Calculated properties

We ran RPBE on the MnP-type NiSi (110) twin boundary with Mo in place of Ni (1.47 solutes per nm² of boundary) (remark: not checked against measurements) and found that its ΔE_seg, most stable site, referenced to the like site in bulk NiSi (negative for binding) is -0.40 eV.